Computed values

| formula | space group | case | method | volume [Å^3/atom] |
|---|---|---|---|---|
| SnSSe | P3m1 | uniaxial [1-100] strain of +2.4% | PBE+D3(BJ) | 24.2 |
| ordered Ba0.5Sr0.5HfO3 | I-42m | (110)-plane biaxial strain: -1% | PET-OMAD-S (machine-learned potential) | 13.7 |
| TaSi4C5 | R3m | - | PET-MAD-S 1.6 (machine-learned potential) | 11.1 |
| BaLaSi4 | P2/m | - | WC | 22.9 |
| In3Bi | Fm-3m | - | PBEsol | 27.5 |
| Si2GeSn | P3m1 | - | rVV10 | 24.9 |
| SnSi6C7 | R3m | +3% biaxial strain in the (0001) plane | r2SCAN | 11.7 |
| ordered Ba0.5Sr0.5ZrO3 | P4/mmm | P4/mmm configuration, 67% heteroatomic pairs | rigid-ion Morse (force field) | 14.6 |